Computed values

Si in the Σ = 5 (210) symmetric tilt boundary of fcc Ir, tilt axis [001], 1.21 solutes per nm² of boundary; DFT-PBEsol (remark: the same calculation in r2SCAN missed its lab check); energy change on moving the solute from its most stable bulk Ir site to the most stable segregation site (negative if bound): -1.28 eV